DFT results

With r²SCAN+rVV10, we obtain for the reaction O-GaEt2* + H2 → O-GaHEt* + C2H6 (co-reactant's ligand exchange; following O-H* + GaEt3 → O-GaEt2* + C2H6; the grafted Ga is bonded to one O and one OH of the surface) on α-cristobalite SiO₂(101) surface with 4.9 single silanol groups/nm² (slab area 1.63 nm² per cell) (remark: this method missed its lab check on barriers) an activation energy from the adsorbed state of 1.83 eV, a barrier height measured from the separated reactants of 1.75 eV, a reverse activation barrier E_a,r with respect to the adsorbed products of 2.39 eV and an overall barrier for reaction and desorption, taken as the largest uphill energy difference from any earlier to any later state of 1.83 eV.